Computed values

compound	system	method	remark	shortest bond from adsorbate C to surface Mo [Å]
COS adsorbed on bare Mo(110)	coverage 0.89 per nm², intact	vdW-DF2	partly dissociated, with a bond stretched by over 18%; at best metastable, as a reacted form is lower in r2SCAN+rVV10	2.14